Calculated properties

Na6AuSc5O12 (space group P-1, triclinic) by r²SCAN => formation enthalpy -2.69 eV per atom
K2SiH3Br (space group R3m) by GGA-PBE => formation enthalpy -0.59 eV per atom
Sr3InP3 (space group Pnma, orthorhombic) by r²SCAN => formation enthalpy -1.16 eV per atom
Hf2CoGa8 (space group P4/mmm, tetragonal) by r²SCAN => formation enthalpy -0.36 eV per atom
LiPbF3 (space group Pm-3m, cubic) by r²SCAN => formation enthalpy -2.78 eV per atom
BaCo2Al9 (space group P6/mmm, hexagonal) by r²SCAN => formation enthalpy -0.42 eV per atom
Ti16N15 (space group P4/mmm) by r²SCAN => formation enthalpy -1.91 eV per atom
Ba3SrO4 (space group Pm-3m) by r²SCAN => formation enthalpy -2.78 eV per atom